First-principles data

| formula | system | functional | remark | result |
|---|---|---|---|---|
| RuO4 adsorbed on the Ru(0001) surface precovered with 5.9 × 10^14 O atoms/cm² | periodic surface cell of 1.02 square nanometres | r2SCAN+rVV10//rev-vdW-DF2 | the same calculation in rev-vdW-DF2 missed its lab check on clean surfaces; a bond is so stretched that an adsorbate may be little more than its pieces; an adsorbed state may be short-lived; a ligand has nearly left the adsorbed molecule | E_ad (negative = bound) -4.14 eV |
| NH3/anatase-TiO2(001), clean surface | molecular adsorption, coverage 0.78 nm⁻² | ωB97M-V//r2SCAN+rVV10 | the real surface's reconstruction is left out; a bond of the surface opens | energy of adsorption, negative when adsorption is favorable -1.75 eV |
| NiCp2 adsorbed on Si(100)-(2×1), with one Cl on each dimer atom | molecular adsorption, coverage 0.85 nm⁻² | r2SCAN+rVV10 | not checked against measurements; the gap nearly closes, so it's sensitive to the cell and method | energy of adsorption, negative when adsorption is favorable -0.56 eV |
| Zr(NEtMe)4 adsorbed on bare α-quartz SiO2(0001), closed by siloxane bridges | molecular adsorption, coverage 0.70 nm⁻² | ωB97M-V//r2SCAN+rVV10 | not checked against measurements | energy of adsorption, negative when adsorption is favorable -0.88 eV |
| pyrrole adsorbed on amorphous Al2O3 with 7.2 OH per nm² | coverage 0.90 per nm², intact | RPBE-D3//r2SCAN+rVV10 | not checked against measurements; one small patch, and a learned potential made the glass; the surface is metastable, as it has a lower form; a bond of the surface opens | energy of adsorption, negative when adsorption is favorable -0.96 eV |
| RuCp2 adsorbed on a free monolayer of WSe2 | molecular adsorption, coverage 0.66 nm⁻² | ωB97M-V//r2SCAN+rVV10 | not checked against measurements | energy of adsorption, negative when adsorption is favorable -0.58 eV |
| O2/GaN(0001) with NH2 and NH3 on the top-layer Ga atoms in a 3:1 ratio | molecular adsorption, coverage 0.95 nm⁻² | HSE06-D3//r2SCAN+rVV10 | not checked against measurements; the slab has an unscreened polarization field | energy of adsorption, negative when adsorption is favorable -0.08 eV |
| adsorbed MoO2Br on Mo(110) | - | rev-vdW-DF2 | this method missed its lab check; some starts fell apart, so it may be short-lived | E_ad (negative = bound) -5.62 eV; energy of formation from Mo(s), HBr(g), H2O(g) and H2(g) -3.90 eV |
| Hf(NEt2)4 adsorbed on TiN(111), with a full layer of O in the places of the next N, and H on one O in three | molecular adsorption, coverage 0.62 nm⁻² | rev-vdW-DF2 | not checked against measurements; an idealized termination; at best metastable, as a reacted form is lower in r2SCAN+rVV10 | energy of adsorption, negative when adsorption is favorable -1.19 eV |
| HexSH adsorbed on amorphous HfO2 with 6.7 OH per nm² | molecular adsorption, coverage 0.84 nm⁻² | rev-vdW-DF2//r2SCAN+rVV10 | not checked against measurements; one small patch, and a learned potential made the glass | energy of adsorption, negative when adsorption is favorable -1.08 eV |
| aniline adsorbed on fluorinated bixbyite In2O3(111), with 3.4 bridging F per nm² | coverage 0.56 per nm², intact | rev-vdW-DF2//r2SCAN+rVV10 | not checked against measurements | energy of adsorption, negative when adsorption is favorable -1.70 eV |
| SiH2Cl2 adsorbate on the Ni/Si-terminated NiSi(111) facet | - | r2SCAN+rVV10//rev-vdW-DF2 | the same calculation in rev-vdW-DF2 missed its lab check | E_ad (negative = bound) -0.42 eV; ΔE_f (vs. HCl(g), SiH4(g), H2(g)) -2.08 eV |
| Al(C2H5)2(EtCp) adsorbed on Al/Co-terminated CoAl(110) | - | RPBE//rev-vdW-DF2 | the same calculation in rev-vdW-DF2 missed its lab check | E_ad (negative = bound) -0.57 eV; energy of formation from Al(s), CH4(g) and H2(g) 10.68 eV |
| NH3 on β-Si3N4(0001) with surface coverages of 6.0 OH/nm² and 6.0 NH/nm² | molecular adsorption, coverage 0.67 nm⁻² | RPBE-D3//r2SCAN+rVV10 | not checked against measurements; the surface is metastable, as it has a lower form | energy of adsorption, negative when adsorption is favorable -0.62 eV |
| TaCl5 on freestanding 1L-MoS2 | molecular adsorption, coverage 0.72 nm⁻² | RPBE-D3//r2SCAN+rVV10 | not checked against measurements | energy of adsorption, negative when adsorption is favorable -0.51 eV |
| adsorbed SiBr3N(CH3)2 on the silicon-terminated (210) surface of TiSi (indexed with b < c < a) | - | r2SCAN+rVV10//rev-vdW-DF2 | the same calculation in rev-vdW-DF2 missed its lab check | E_ad (negative = bound) -1.04 eV; ΔE_f (references: CH4(g), NH3(g), SiH4(g), HBr(g), H2(g)) -1.89 eV |